First-principles data

crystal & symmetry & functional & result & observed \\
\hline
YSbO4 & P2/c, No. 13 & DFT-r2SCAN & theoretical density 6.03 g cm⁻³; E_hull (compound itself excluded from the hull) 26 meV atom⁻¹; E_coh 5.61 eV/atom & - \\
CoBaO3 & Pm-3m, No. 221 & DFT-r2SCAN & theoretical density 6.74 g cm⁻³; E_hull (compound itself excluded from the hull) 194 meV atom⁻¹; E_coh 4.92 eV/atom; N(EF) 0.50 per eV per atom & CoBaO3 (BaNiO3 type, P63/mmc): density 6.1 g/cm³ \\